DFT results

compound  symmetry  case  method  computed band gap E_g [eV]
Co2Hf3Si4 (110)  C2/m  10.7 Å film  HSE06  0.00
Li3YAs2  -  thin film exposing the (10-10) face, about 11 Å thick (on the ordered crystal's own axes), with In for the outermost Li  r2SCAN  0.00